## clean (-111)-oriented monoclinic HfO2 surface, Cl atom (bonded to Si, and to Hf of the surface; one of 2 alike) of intact adsorbed SiCl4, at a coverage of 0.76/nm²
r²SCAN on r²SCAN+rVV10 geometries results
remark: at best metastable, as a reacted form is lower
ground-state Bader charge of Cl: -0.73 e
net Bader charge of the core-ionized chlorine atom, core-hole charge included: -0.02 e
adsorbate's uptake of Bader electrons in response to core ionisation (overstates the charge transfer): 0.17
range of initial-state Cl 2p3/2 core-level shifts among like atoms (max − min): 0.18 eV

## reaction CHC* → C2* + H* on Si-terminated ZrSi2(021) (axes c < a < b)
r²SCAN+rVV10//rev-vdW-DF2 results
remark: not checked against measurements
ΔE_rxn (species adsorbed separately): -0.19 eV

## Mn at the Σ9 symmetric tilt GB in bcc Mo with boundary plane (114) and tilt axis [1-10], substitutional solute on the Mo site, 1.19 atoms nm⁻²
PBEsol + Landauer transport results
remark: the same calculation in r2SCAN missed its lab check on pure metals' clean boundaries; what a magnetic solute adds depends strongly on the functional; the functionals differ on the solute's moment; may not be converged; its magnetic state is unsure
increase in resistance-area product over the clean boundary: -0.017 fΩ m²
RA product: 0.822 fΩ m²
average electron reflection coefficient: 51.1 %
area-normalized Landauer conductance: 0.6212 ×10¹⁵ S/m²

## the reaction MoONCl* → MoOCl* + N* on Mo/N-terminated β-Mo2N(001)
rev-vdW-DF2 results
remark: this method missed its lab check
activation energy (Ea) relative to the adsorbed reactant state: 1.24 eV

## NHNH adsorbed on Ru(10-15)
rev-vdW-DF2 results
remark: this method missed its lab check
chemisorption or physisorption energy (negative if bound): -3.19 eV
formation energy with NH3(g) and H2(g) as reference states: 0.05 eV

## electron-impact fragmentation of IrCl(CO) gas into the cation Ir(CO)⁺ and the atomic anion Cl⁻
B2GP-PLYP-D3(BJ)//ωB97X-D3(BJ) results
remark: not checked against measurements
minimum energy thermochemically required for the reaction at 0 K: 8.51 eV

## the first transition state in the aqueous oxidation of the In-P bond of InCl2(H2O)-PH2 (a cluster model of InP) by H2O2, 3 further explicit waters, etchant at 1 mol/L, multistep oxidation; at this point: H transfer
B3LYP-D4/C-PCM results
d(In–P) for the bond to the leaving group: 2.522 angstrom
imaginary-mode frequency νi (magnitude): 1031 cm-1

## InGaZnO4 (indium gallium zinc oxide) [No. 10], Fe-on-Ga substitution (Fe_Ga), cation-ordered structure, total magnetic moment 4 μB for q = +1 and 5 μB for q = 0
HISS results
remark: such values missed their lab check
vertical PL energy, conduction band electron captured by the defect at q = +1: 2.00 eV
vertical photoionization energy for hole emission from charge state +1: 2.04 eV

## wurtzite GaN alloyed with Mg at 8.33% of the metal sites and O at 8.33% of the non-metal sites, zero pressure, one Ga44Mg4N44O4 SQS
hybrid DFT (HSE06) results
remark: the same calculation in r2SCAN+rVV10 missed its lab check
in-plane optical dielectric constant (perpendicular to c): 4.89
ε∞ (E ∥ c): 5.02

## In-Ga-Zn oxide (amorphous, 1:1:4 metal atomic ratio), Zn atom (bonded to 4 O; 3.86 Å from the defect) at an O vacancy holding two H (charge 0; as two H on metals; the missing O was bonded to 1 In and 3 Zn; nearest metals Zn at 1.9 Å, Zn at 2.1 Å, Zn at 2.3 Å, In at 2.6 Å and Zn at 3.1 Å)
DFT (r2SCAN) results
remark: not checked against measurements; a learned potential made the glass; with the core hole its sign may differ
initial-state contribution to the Zn 1s binding energy shift from the average over Zn atoms in the defect-free film: -0.28 eV
Zn 1s binding energy shift without final-state effects, relative to the same atom in the absence of the defect: 0.04 eV

## gas-phase electron-impact dissociative ionization GeCl(NH2)3 + e⁻ → Cl⁺ + Ge(NH2)3 + 2e⁻
CCSD(T)//ωB97X-D3(BJ) results
remark: not checked against measurements
minimum energy thermochemically required for the reaction at 0 K: 17.20 eV

## adsorbed Sc(CH3)Cl2 on Al/Sc-terminated Al3Sc(111)
optB88-vdW//rev-vdW-DF2 results
remark: the same calculation in rev-vdW-DF2 missed its lab check
formation energy referenced to solid Sc and gas-phase CH4, HCl and H2: -4.93 eV

## gas-phase dissociation HiPr-fmd → CH3CHNCHNHCH(CH3)2 + CH3, parent molecule: N,N'-diisopropylformamidine
ωB97M-V//ωB97X-D3(BJ) results
remark: not checked against measurements
D_0: 3.27 eV

## HfSi (hafnium monosilicide) [No. 62], Si self-interstitial (Si_i)
RPBE + transition-state theory with r²SCAN vibrations results
remark: the same calculation in r2SCAN missed its lab check on diffusion in compounds
log10(D_defect,a / cm² s⁻¹) at 300 °C: -10.3

## Y_Hf at the 180° domain wall on (100) in polar orthorhombic HfO2 (space group Pca2_1), defect of charge -1 at (0.5, 0, 0.5) in paraelectric parent coordinates, one per 51 Å² of wall, tetragonal pattern unreversed, polar layers unshifted, oxygen staying within its cation tetrahedron as the wall advances
r²SCAN+rVV10 results
remark: not checked against measurements; depends on the cell's width
domain-wall propagation barrier in the absence of the defect, at equal wall area: 0.308 eV

## sphalerite-structure GaN:Sc (20.8 at.% of cations), zero pressure, one Ga38Sc10N48 SQS
HSE06 on r²SCAN+rVV10 geometries results
remark: this method missed its lab check
calculated band gap Eg (counting any defect levels): 3.57 eV